Simulation summary

Formula, Symmetry, Case, Method, Remark, Result
TiBi₂AlO₆, "R3, No. 146", -, r2SCAN, "doubtful: a missing or small moment may come from starting with too little spin, or none", N(E) within ~0.2 eV of E_F 0.266 states/eV per atom
La₂GeBr₂, "P3̄m1, No. 164", -, LDA, -, computed minimum direct band gap 0.371 eV
FeTa₂Ga₂, "P4/mbm, No. 127", -, PBEsol, -, N(E) within ~0.2 eV of E_F 0.578 states/eV per atom; spin polarization near E_F 4.72 %; maximum local spin moment 1.550 Bohr magnetons
Fe2Ir5Si, Pbam, -, MACE-MPA-0 (machine-learned potential), not the ground state, E_form -0.18 eV per atom
Au₄Ni₂Li₃, "C2/m, No. 12", -, PBEsol, -, E_form -0.24 eV per atom
Sr₃Mg₃In₂Ga, "P6̄2m, No. 189", -, LDA, -, average volume per atom 27.6 Å3/atom
TaCo₂, "Fd3̄m, No. 227", ferromagnetic (001) planes stacked antiferromagnetically, r2SCAN, -, N(E) within ~0.2 eV of E_F 1.185 states/eV per atom; maximum local spin moment 1.235 Bohr magnetons
Sn₂ZnO₃, "P2₁/m, No. 11", -, r2SCAN+rVV10, -, electron band mass 1.00 m_e